Calculations on trigonal Mn₉Ag₂IrN₃ [P3̄m1] with DFT-LDA (remark: doubtful: it includes the strain energy of another functional's geometry) yield a ΔH_mix relative to Mn₃IrN (Pm3̄m) and Mn₃AgN (Pm3̄m) of 1.419 meV per atom.